Simulation summary

At the DFT-PBEsol level, a HgPdAs(110) slab in I4/mmm, #139 shows a surface energy of 0.7 J/m^2.

According to r2SCAN+rVV10, the (100) surface of SrZn2Sb2 in P4/nmm has a surface energy of 0.5 J/m^2.

According to DFT-r2SCAN, a VNbO<sub>5</sub>(001) slab in P4/nmm, #129 has a surface energy of 0.3 J/m^2.

At the DFT-r2SCAN level, a Ga<sub>2</sub>ZnPt<sub>2</sub>(01-11) slab in P-3m1, #164 shows a surface energy of 1.0 J/m^2.

At the r2SCAN+rVV10 level, a Cs<sub>2</sub>MnAlC<sub>6</sub>N<sub>6</sub>(410) slab in Fm-3m, #225 (ISPIN = 1) (remark: may be polar) shows a surface energy of 0.8 J/m^2.

According to DFT-r2SCAN, a RuTa<sub>3</sub>(212) slab in P4/mmm, #123 has a surface energy of 3.1 J/m^2.

At the DFT-r2SCAN level, the (103) surface of Ac2Ge2O7 in P21/c shows a surface energy of 0.9 J/m^2.

According to DFT-PBEsol, an Al<sub>4</sub>Ir<sub>3</sub>Os(211) slab in Im-3m, #229 has a surface energy of 2.9 J/m^2.

According to DFT-r2SCAN, a Co<sub>3</sub>Mn(110) slab in Fm-3m, #225 has a surface energy of 2.3 J/m^2.

According to DFT-r2SCAN, a Ga(010) slab in Pnnm, #58 has a surface energy of 0.5 J/m^2. Measurements on Ga (Cmce) find a mean surface energy of 0.77 J/m² (293 K).

At the DFT-r2SCAN level, a MgSb<sub>2</sub>Se<sub>2</sub>S<sub>2</sub>(001) slab in C2/m, #12 shows a surface energy of 0.1 J/m^2.

According to DFT-r2SCAN, a SnZnP<sub>2</sub>(110) slab in Pna2<sub>1</sub>, #33 has a surface energy of 0.7 J/m^2.